compound & symmetry & system & theory & remark & result \\
\hline
La₂ScTe₂S₂ & No. 139 & (100) facet, 9.5 Å film & r2SCAN+D3(BJ)-ATM & - & DOS within ~0.2 eV of E_F 0.653 states/eV per atom \\
Co₄GaSe₈ & No. 216 & (001) facet, 5.0 Å film & r2SCAN+rVV10 & - & DOS within ~0.2 eV of E_F 0.840 states/eV per atom \\
Ba₂NiCu & No. 160 & (112̄0) facet, 6.4 Å film & HSE06 & - & DOS within ~0.2 eV of E_F 0.429 states/eV per atom \\
Mg₂Sc₂Ir₄B & No. 139 & (101) facet, 18.7 Å film & PBEsol & - & DOS within ~0.2 eV of E_F 0.259 states/eV per atom \\
CoNi & No. 164 & (101̄1) facet, 8.2 Å film & HSE06 & doubtful: the cells may be in different spin or electronic states, so their differences needn't come from the stated change & DOS within ~0.2 eV of E_F 0.224 states/eV per atom; near-E_F spin polarization -5.46 %; maximum site-projected spin moment 2.199 μB \\
Y₅RuIr₄ & No. 123 & (110) facet, 7.2 Å film & r2SCAN & doubtful & DOS within ~0.2 eV of E_F 0.577 states/eV per atom \\
TaPt₂Se₃Te₃ & No. 8 & (010) facet, 3.8 Å film & PBEsol & - & DOS within ~0.2 eV of E_F 0.560 states/eV per atom \\
Ag2CuAl2 & Imm2 & (010) surface, 3.8 Å film & r2SCAN+SOC & doubtful & DOS within ~0.2 eV of E_F 0.331 states/eV per atom \\
HfTaC₂ & No. 129 & (110) facet, 6.8 Å film & PBEsol & - & DOS within ~0.2 eV of E_F 0.237 states/eV per atom \\
LaPtAlSi2 & I4mm & (100) surface, 10.9 Å film & HISS & - & DOS within ~0.2 eV of E_F 0.232 states/eV per atom \\
Zr₆N₂O & No. 58 & (001) facet, 4.9 Å film & r2SCAN & - & DOS within ~0.2 eV of E_F 0.608 states/eV per atom \\
β-tungsten & - & (110) facet, 4.4 Å film & r2SCAN & - & DOS within ~0.2 eV of E_F 0.950 states/eV per atom \\
HfNi₂Cu & No. 139 & (100) facet, 5.6 Å film & r2SCAN & - & DOS within ~0.2 eV of E_F 0.894 states/eV per atom \\
ZrNb₂C₂ & No. 71 & (100) facet, 4.8 Å film & PBEsol & - & DOS within ~0.2 eV of E_F 0.788 states/eV per atom \\
Mg4Rh5Ge & P4/mmm & (110) surface, 6.5 Å film & HSE06 & - & DOS within ~0.2 eV of E_F 0.575 states/eV per atom \\
TiRh3 & Pm-3m & (111) surface, 6.6 Å film & LDA & - & DOS within ~0.2 eV of E_F 1.283 states/eV per atom \\